{"compound": "Cu3NaSe2", "space_group": "#164", "method": "PET-OMAD-S (machine-learned potential)", "bulk modulus [GPa]": 23}
{"compound": "TiGaSi", "space_group": "Cmcm", "method": "HISS", "bulk modulus [GPa]": 139}
{"compound": "AlGaSe2", "space_group": "#8", "method": "PET-OMat-S+D3(BJ) (machine-learned potential)", "bulk modulus [GPa]": 25}
{"compound": "MoNb", "space_group": "#221", "method": "r²SCAN", "bulk modulus [GPa]": 227}
{"compound": "PdNi2Al", "space_group": "P4/mmm", "method": "PBEsol", "bulk modulus [GPa]": 197}
{"compound": "AuBaLaTe3", "space_group": "#63", "method": "MACE-MPA-0 (machine-learned potential)", "bulk modulus [GPa]": 31}
{"compound": "C4Nb2TaW", "space_group": "#8", "method": "PBEsol", "bulk modulus [GPa]": 318}
{"compound": "CdMg3STe3", "space_group": "#160", "method": "PET-OMat-S (machine-learned potential)", "bulk modulus [GPa]": 37}
{"compound": "MoN2Ta", "space_group": "#174", "method": "PBEsol", "bulk modulus [GPa]": 323}
{"compound": "LaLi4In", "space_group": "Cmmm", "method": "PET-OMAD-S (machine-learned potential)", "bulk modulus [GPa]": 24}
{"compound": "InMgSc2", "space_group": "#123", "method": "PBEsol", "bulk modulus [GPa]": 64}
{"compound": "Ga4AsP3", "space_group": "Cm", "method": "PBEsol", "bulk modulus [GPa]": 81}